formula & symmetry & case & method & remark & result \\
\hline
GeNH6F & R3m & - & r2SCAN+D3(BJ) & - & lowest optical phonon at the zone centre (negative if imaginary) -233.7 cm⁻¹ \\
ordered NaSn₀.₅Ge₀.₅Cl₃ & R3 & - & HSE & - & calculated smallest direct gap 4.744 eV \\
WC-type molybdenum phosphide & - & under biaxial strain of +1.5% in the (112̄0) plane & HSE & - & density of states within about 0.2 eV of the Fermi level 0.291 states/eV per atom; mean Fermi velocity 7.817 10⁵ m/s; energy relative to the unstrained cell 10.53 meV/atom; mean in-plane stress, positive in tension 7.842 GPa \\
RhLuH₆ & R3̄m & - & SevenNet-0 (machine-learned potential) & - & lowest optical phonon at the zone centre (negative if imaginary) -73.24 cm⁻¹ \\
In₂Ni₃PdZr₂ & P4̄m2 & - & GGA-PBEsol & without LO-TO splitting & highest zone-center phonon 209 cm⁻¹ \\
InAgC₄N₄ & P4̄3m & under 1.5 GPa pressure & B3PW91 & - & calculated smallest direct gap 6.050 eV \\
Sn₂ZrS₅Se & P3m1 & - & rVV10 & - & elastic constant C13 15.05 GPa; elastic constant C33 36.03 GPa; elastic constant C44 10.06 GPa; Poisson's ratio (Hill average) 0.257 \\
RbLi₂PSe₂S₂ & Fmm2 & - & GGA-PBEsol & - & volume 23 Å³ per atom \\
NiNbTi & I4mm & - & GGA-PBEsol & - & bulk modulus 177 GPa \\
Zn₂BaSi₂ & I4/mmm & - & DFT-LDA & - & density of states within about 0.2 eV of the Fermi level 0.178 states/eV per atom \\
PtCuRu₂O₈ & Immm & under biaxial strain of -1% in the (100) plane & PET-OMat-S (machine-learned potential) & without LO-TO splitting & highest zone-center phonon 721 cm⁻¹ \\
PbMgCs₂S₄ & I4̄2m & - & HSE & - & volume 31 Å³ per atom \\
ordered In₀.₂₅Al₀.₇₅As & Pm & in the InAl₃P₄ lattice & GGA-PBEsol & - & mean distance to the nearest neighbour 2.385 Å; mean distance from the As site to its 4 nearest neighbours 2.413 Å \\
Cu₈WCr & P2/m & - & r²SCAN & - & density 10.27 g/cm³; mean distance to the nearest neighbour 2.507 Å; lattice constant a 4.264 Å; lattice constant b 2.677 Å; lattice constant c 10.58 Å; β of the conventional cell 94.21 ° \\
A15 trimolybdenum silicide & - & - & optB86b-vdW & doubtful & density of states within about 0.2 eV of the Fermi level 0.503 states/eV per atom \\
AlGaB₃N₅ & R3m & under biaxial strain of +0.75% in the (0001) plane & GGA-PBEsol & - & volume 8 Å³ per atom \\